Calculated properties

1. MgSnBi2 (space group I-42d): r²SCAN+rVV10, with independent particles film's extinction coefficient k at 193 nm 1.98, film's refractive index n at 193 nm 0.84, thickness for an optical density of 3 at 193 nm 58 nm
2. Sr<sub>8</sub>Ni (space group No. 225): r²SCAN, with independent particles film's extinction coefficient k at 193 nm 0.94, film's refractive index n at 193 nm 0.91